Computed values

We ran rev-vdW-DF2 on a bilayer of GaSe-type Ga2SSe (S-Ga-Ga-Se from the bottom) on HfS2 in AbC CbbC stacking (stacking listed bottom to top, anions in uppercase, layers strained to a common in-plane lattice constant) (remark: not checked against measurements) and found that its electrostatic potential difference (vacuum above minus vacuum below) is 373.1 mV.